Calculated properties

[r²SCAN] Li7TaO6 (R3), +1.2% uniaxial strain along [0001]: calculated bandgap = 5.0 eV
[OFR2] PbNb5 (Cmmm): cell volume per atom = 18 Å³ per atom
[AM05] MgS (I-4m2), at the lattice parameters of MnS: ω_max(Γ) of the simulation cell = 431.4 cm⁻¹
[PBEsol] Pt3S2 (R32) (remark: without LO-TO splitting): highest-frequency Γ mode without LO–TO splitting = 302 cm⁻¹